{"compound": "Zn3MnS4", "space_group": "P3m1", "method": "r2SCAN", "bulk modulus K [GPa]": 73}
{"compound": "Ga3O3(AsO4)", "space_group": "R3m", "system": "(10-11) surface", "method": "r2SCAN", "remark": "may be polar", "surface energy [J m⁻²]": 1.39}